Calculated properties

Crystal & Space group & Case & Method & Remark & Surface energy σ [J/m2] \\
\hline
CoPS (010) surface & No. 31 & 13.1 Å film & r2SCAN+rVV10 & - & 1.91 \\
Zr$_{2}$TiNb$_{2}$N$_{5}$ (110) surface & No. 107 & 8.8 Å film & SevenNet-0 (machine-learned potential) & - & 0.94 \\
Zn$_{5}$S$_{4}$Se (100) surface & No. 119 & 3.8 Å film & PBEsol & - & 0.40 \\
YSc$_{2}$S$_{3}$ (11$\bar{2}$0) surface & No. 164 & 7.4 Å film & HSE06 & doubtful: it includes the strain energy of another functional's geometry & 1.03 \\
TiCoGe2 & P4/nmm & (100) surface, 7.4 Å film & optPBE-vdW & doubtful: it includes the strain energy of another functional's geometry & 1.65 \\
Nb$_{2}$Al$_{3}$ (100) surface & No. 12 & 3.5 Å film & MS1 & doubtful: it includes the strain energy of another functional's geometry & 1.99 \\
Ca$_{2}$PdAl$_{3}$ (10$\bar{1}$0) surface & No. 194 & 9.7 Å film & HSE06 & doubtful: it includes the strain energy of another functional's geometry & 0.87 \\
orthorhombic Cu$_{2}$GeSe$_{3}$ (010) surface & - & 5.8 Å film & LDA & - & 0.50 \\
HfZrGe$_{2}$ (010) surface & No. 26 & 10.7 Å film & r2SCAN+D3(BJ) & - & 2.51 \\
Ca$_{2}$AlNbO$_{6}$ (010) surface & No. 14 & 5.4 Å film & PBEsol & - & 1.21 \\
VCo3 & R-3m & (0001) surface, 13.9 Å film & MEAM (force field) & - & 2.13 \\
TiRh$_{5}$Ga$_{4}$ (101) surface & No. 123 & 11.5 Å film & HISS & doubtful: it includes the strain energy of another functional's geometry & 2.34 \\